First-principles data

formula & case & theory & remark & surface stress f$_{xx}$ (x along the 5.25 Å cell edge, tensile > 0) [N/m] & tension-positive surface stress at right angles to the cell's 5.25 Å side [N/m] & magnitude of the surface stress f$_{xy}$ (x along the 5.25 Å cell edge) [N/m] \\
\hline
a free-standing (110) film of 8 cation layers cut from monoclinic (P21/c) HfO2 & with 3 HF taken up on each face per 38 Å² cell & r2SCAN+rVV10 & not checked against measurements & 0.65 & -0.07 & 0.23 \\